Calculated properties

According to ωB97M-V//r2SCAN+rVV10, hexafluorobutadiene adsorbed on dried amorphous SiO2, with strained, exposed Si and 1.4 free OH per nm² (coverage 0.69 per nm², intact) (remark: the same calculation in r2SCAN+rVV10 missed its lab check; one small patch, and a learned potential made the glass; the surface is metastable, as it has a lower form; at best metastable, as a reacted form is lower in r2SCAN+rVV10) has a ΔE_ads (negative means binding) of -0.66 eV.